La3PtCu (C2/m), (010) surface, 8.1 Å film
functional: r2SCAN meta-GGA
density of states N(E) averaged over approximately EF ± 0.2 eV: 0.946 states/eV per atom

N₂NbY (Pnma), (1 0 0)-oriented surface, 14.0 Å thick film
functional: r2SCAN meta-GGA
density of states N(E) averaged over approximately EF ± 0.2 eV: 0.317 states/eV per atom

LiN₂U (I4₁/amd)
functional: TASK
density of states N(E) averaged over approximately EF ± 0.2 eV: 0.591 states/eV per atom
spin polarization ratio near the Fermi energy: 100 %
largest on-site spin moment: 1.176 μ_B

CoNiSnZr (F4̄3m), (1 1 0)-oriented surface, 8.8 Å thick film
functional: r2SCAN meta-GGA
density of states N(E) averaged over approximately EF ± 0.2 eV: 0.736 states/eV per atom

CoSnU (P6̄2m), (101̄0)-oriented surface, 12.0 Å thick film
functional: DFT-LDA
density of states N(E) averaged over approximately EF ± 0.2 eV: 2.054 states/eV per atom
spin polarization ratio near the Fermi energy: 68.11 %

MoV₃ (Cmcm), (0 1 0)-oriented surface, 8.4 Å thick film
functional: DFT (PBEsol)
density of states N(E) averaged over approximately EF ± 0.2 eV: 1.280 states/eV per atom

CuLa₃ (P4/mmm), (1 1 0)-oriented surface, 12.8 Å thick film
functional: r2SCAN meta-GGA
density of states N(E) averaged over approximately EF ± 0.2 eV: 1.339 states/eV per atom

SSb₂Sc₃ (P3̄m1)
functional: HSEsol+SOC
density of states N(E) averaged over approximately EF ± 0.2 eV: 0.268 states/eV per atom

Hf₂Te, (100)-oriented film, film thickness ~8 Å
functional: HSE06 hybrid DFT
density of states N(E) averaged over approximately EF ± 0.2 eV: 0.603 states/eV per atom

Fe₂KSe₃ (Cmcm), (1 1 0)-oriented surface, 6.9 Å thick film
functional: DFT (PBEsol)
density of states N(E) averaged over approximately EF ± 0.2 eV: 0.618 states/eV per atom
spin polarization ratio near the Fermi energy: -43.19 %
largest on-site spin moment: 0.478 μ_B

NiS₂, (100)-oriented film, ≈9 Å thick, S → Te substitution at the outermost S sites
functional: r2SCAN meta-GGA
density of states N(E) averaged over approximately EF ± 0.2 eV: 0.661 states/eV per atom

Cd₂SeTe (P4/nmm)
functional: PBEsol+D3(BJ)
density of states N(E) averaged over approximately EF ± 0.2 eV: 0.352 states/eV per atom